{"compound": "In2GaAlN4", "space_group": "P3m1", "system": "(11-20) surface, 6.7 Å film", "method": "DFT (PBE)", "electron affinity χ [eV]": 4.5}
{"compound": "SnSSe", "system": "sheet", "method": "r2SCAN meta-GGA", "remark": "doubtful", "electron affinity χ [eV]": 5.2}
{"compound": "CaCdO8S2", "space_group": "Amm2, No. 38", "system": "(010)-oriented surface, 10.4-Å-thick slab", "method": "HSE06@PBE", "electron affinity χ [eV]": 3.3}
{"compound": "GeSe2Sn", "space_group": "Pmc21, No. 26", "system": "two-dimensional structure, 3-layer stack", "method": "rev-vdW-DF2", "remark": "doubtful", "electron affinity χ [eV]": 4.5}
{"compound": "zinc-blende BiIn", "system": "(110)-oriented surface, 9.7-Å-thick slab", "method": "DFT (PBE)", "electron affinity χ [eV]": 4.0}
{"compound": "HSi4", "system": "two-dimensional structure, H → Br in the outermost H layer", "method": "DFT (PBE)", "electron affinity χ [eV]": 4.5}
{"compound": "Ge2SSe3Sn2", "system": "two-dimensional structure", "method": "rev-vdW-DF2", "remark": "doubtful", "electron affinity χ [eV]": 4.0}
{"compound": "S3SeZn4", "space_group": "P3m1, No. 156", "system": "(11-20)-oriented surface, 3.8-Å-thick slab", "method": "DFT (PBEsol)", "electron affinity χ [eV]": 3.2}
{"compound": "BiSb3Te6", "space_group": "Pm, No. 6", "system": "two-dimensional structure, 2-layer stack", "method": "r2SCAN+D4", "electron affinity χ [eV]": 4.2}
{"compound": "AgTe2Y", "space_group": "P-421m, No. 113", "system": "(100)-oriented surface, 3.5-Å-thick slab", "method": "r2SCAN meta-GGA", "electron affinity χ [eV]": 4.1}
{"compound": "AlAs3Ga2", "space_group": "Imm2, No. 44", "system": "(100)-oriented surface, 6.1-Å-thick slab", "method": "rSCAN", "electron affinity χ [eV]": 4.9}
{"compound": "WTe2", "system": "Se substituting for Te in a sheet, 1 in 24", "method": "DFT (PBEsol)", "electron affinity χ [eV]": 3.5}
{"compound": "O4SiTi", "space_group": "Cmmm, No. 65", "system": "(100)-oriented surface, 9.4-Å-thick slab", "method": "PBEsol+U", "electron affinity χ [eV]": 6.5}
{"compound": "GaAlN2", "system": "(11-20) film, about 8 Å thick, with In for the outermost Ga", "method": "DFT (PBE)", "electron affinity χ [eV]": 3.8}
{"compound": "Pb4SnTe5", "space_group": "R-3m, No. 166", "system": "(11-20)-oriented surface, 4.5-Å-thick slab", "method": "r2SCAN meta-GGA", "electron affinity χ [eV]": 3.6}
{"compound": "LaNbO8Si2", "space_group": "I-4m2, No. 119", "system": "(100)-oriented surface, 6.9-Å-thick slab", "method": "DFT (PBEsol)", "electron affinity χ [eV]": 4.6}